Rh7 Zn1 (Fm-3m, no. 225)
functional: DFT-HSE06
remark: doubtful
average DOS within approximately ±0.2 eV of the Fermi level: 0.636 states/eV per atom

Co1 Nb1 V4 (F-43m, no. 216)
functional: rev-vdW-DF2
average DOS within approximately ±0.2 eV of the Fermi level: 1.310 states/eV per atom
degree of spin polarisation around EF: 3.54 %
highest spin magnetic moment among all atomic sites: 1.069 μ_B